Simulation summary

## CsLiBeI4 (P21/m)
r²SCAN+rVV10 results
calculated direct band gap: 4.28 eV
calculated band gap with SOC: 4.13 eV